First-principles data

With G₀W₀@r²SCAN, we obtain for BSO$_4$F (R3) (gap: G0W0) a theoretical minimum direct G0W0 band gap without excitonic effects of 11.40 eV. With G₀W₀@r²SCAN, we obtain for NaMgScSe$_3$ (R3m) (gap: G0W0) a theoretical minimum direct G0W0 band gap without excitonic effects of 3.81 eV. With G₀W₀@r²SCAN, we obtain for SnTe$_3$O$_8$ (Ia-3) (gap: G0W0) a theoretical minimum direct G0W0 band gap without excitonic effects of 5.21 eV. With G₀W₀@r²SCAN, we obtain for Sb$_2$O$_2$(SO$_4$) (C2/c) (gap: G0W0) a theoretical minimum direct G0W0 band gap without excitonic effects of 5.41 eV.